Calculated properties

Crystal & Case & Method & Remark & ¹⁷O quadrupolar coupling constant C_Q [MHz] \\
\hline
amorphous In-Zn oxide (In:Zn = 2:1) & O atom (bonded to 2 In and 2 Zn at 1.97 to 2.23 Å), defect-free, quenched sample 7 & r²SCAN with semicore states & such values missed their lab check; a learned potential made the glass & 2.36 \\